At the rev-vdW-DF2 level, RuO(EtCp) adsorbed on Ru(10-15) shows a Ru-C bond length within the adsorbate of 2.38 Å and a Ru-O bond length within the adsorbate of 2.01 Å.
At the RPBE on r²SCAN geometries level, Cd_W at the (112) CTB in wolfram (space group Im3̄m) (remark: not checked against measurements) shows a segregation energy (on the site nearest the fault plane, negative if bound) of -0.143 eV and a segregation energy (on the lowest site near the fault, negative if bound) of -0.394 eV.
At the DFT (PBEsol) level, the band of the umbrella of GeH3 bonded to Si (one mode per cell) at the reacting site after the step GeH4(g) → GeH3* + H* (at two neighbouring top atoms (bare Si and bare Si)) on (111)-oriented silicon with hydrogen surface termination outside the reaction site (supercell cross-section 1.2 nm²) (remark: not checked against measurements; the product may have lower forms) shows an infrared intensity (per cell, field normal to the surface) of 72 km/mol.
According to CCSD(T)//ωB97X-D3(BJ), the gas-phase dissociative ionization e⁻ + nPrSH → CH3CH2CHSH + H⁺ + 2 e⁻ (parent molecule: 1-propanethiol) (remark: not checked against measurements) has a thermochemical threshold energy at 0 K of 17.58 eV.